compound; symmetry; functional; cell volume per atom [Å³/atom]
orthorhombic MoNi₅; Cmmm; HSEsol; 11
cubic TaIrCu₄; F4̄3m; TM; 12